Task: estimate the r2SCAN result for Ga8Ag3Tb3 (space group Immm).
Answer: average interband contribution to Im(ε) in the 800–2500 nm range 38

Q: What does r2SCAN give for Zr2Cr4Si5 (space group Ibam)?
A: The average interband contribution to Im(ε) in the 800–2500 nm range is 35.

Q: What does r2SCAN give for BiHf5 (space group Cmmm)?
A: The average interband contribution to Im(ε) in the 800–2500 nm range is 41.

Task: estimate the r2SCAN result for Sc3ZrAl8 (space group R3m).
Answer: average interband contribution to Im(ε) in the 800–2500 nm range 31

Q: What does r2SCAN give for BiSn3Mg4Sr2 (space group P-4m2)?
A: The average interband contribution to Im(ε) in the 800–2500 nm range is 6.6.

Task: estimate the r2SCAN+rVV10 result for ordered TiTe0.5Se1.5 (space group Pm).
Answer: average interband contribution to Im(ε) in the 800–2500 nm range 18

Q: What does r2SCAN give for Ru2Ca3Ge4 (space group C2/m)?
A: The average interband contribution to Im(ε) in the 800–2500 nm range is 28.

Task: estimate the r2SCAN result for PtIr5Rh4 (space group C2/m).
Answer: average interband contribution to Im(ε) in the 800–2500 nm range 77

Task: estimate the r2SCAN result for SnNiTb (space group Pnma).
Answer: average interband contribution to Im(ε) in the 800–2500 nm range 21

Task: estimate the r2SCAN result for PtPd2Co2 (space group Immm).
Answer: average interband contribution to Im(ε) in the 800–2500 nm range 48

Q: What does r2SCAN give for ordered CaGe0.5Si0.5 (space group P2_1/m)?
A: The average interband contribution to Im(ε) in the 800–2500 nm range is 6.8.

Q: What does r2SCAN give for W3Ti2As4 (space group Cm)?
A: The average interband contribution to Im(ε) in the 800–2500 nm range is 38.

Task: estimate the r2SCAN result for Ru4MgY5 (space group P4/mmm).
Answer: average interband contribution to Im(ε) in the 800–2500 nm range 22

Task: estimate the r2SCAN result for La2MgRh4Sb3 (space group P-4m2).
Answer: average interband contribution to Im(ε) in the 800–2500 nm range 31

Q: What does r2SCAN give for Ti6AlGe (space group P-6m2)?
A: The average interband contribution to Im(ε) in the 800–2500 nm range is 45.

Q: What does r2SCAN give for IrNi2Nb2 (space group P4/mbm)?
A: The average interband contribution to Im(ε) in the 800–2500 nm range is 35.

Q: What does r2SCAN give for InCuSm (space group P-62m)?
A: The average interband contribution to Im(ε) in the 800–2500 nm range is 32.

Task: estimate the r2SCAN result for Y4Ni2GaGe4 (space group C2/m).
Answer: average interband contribution to Im(ε) in the 800–2500 nm range 29

Task: estimate the r2SCAN result for TiZrCS (space group P-3m1).
Answer: average interband contribution to Im(ε) in the 800–2500 nm range 36

Q: What does r2SCAN give for YCoNiB2 (space group I-4m2)?
A: The average interband contribution to Im(ε) in the 800–2500 nm range is 26.

Task: estimate the r2SCAN result for Pt9Hf2Ge (space group P4/mmm).
Answer: average interband contribution to Im(ε) in the 800–2500 nm range 23

Q: What does r2SCAN give for VGaAl2 (space group I4/mmm)?
A: The average interband contribution to Im(ε) in the 800–2500 nm range is 16.

Q: What does r2SCAN give for In2CuPd8 (space group C2/m)?
A: The average interband contribution to Im(ε) in the 800–2500 nm range is 42.

Task: estimate the r2SCAN result for GaRu3Ti4 (space group P4/mmm).
Answer: average interband contribution to Im(ε) in the 800–2500 nm range 32

Task: estimate the r2SCAN result for CuPt3La2P4 (space group P-4m2).
Answer: average interband contribution to Im(ε) in the 800–2500 nm range 29

Q: What does r2SCAN give for Au7Zn5 (space group C2/m)?
A: The average interband contribution to Im(ε) in the 800–2500 nm range is 46.

Q: What does r2SCAN give for ZnY2Ca (space group P4/mmm)?
A: The average interband contribution to Im(ε) in the 800–2500 nm range is 39.

Task: estimate the r2SCAN result for InY3N (space group Pm-3m).
Answer: average interband contribution to Im(ε) in the 800–2500 nm range 5.0

Q: What does r2SCAN+rVV10 give for AgCa2Sb2 (space group C2/m)?
A: The average interband contribution to Im(ε) in the 800–2500 nm range is 17.

Task: estimate the r2SCAN+rVV10 result for BiPr2 (space group I4/mmm).
Answer: average interband contribution to Im(ε) in the 800–2500 nm range 22

Q: What does r2SCAN give for Au17Ba2 (space group R-3m)?
A: The average interband contribution to Im(ε) in the 800–2500 nm range is 54.

Q: What does r2SCAN give for AlHf2Si (space group Amm2)?
A: The average interband contribution to Im(ε) in the 800–2500 nm range is 19.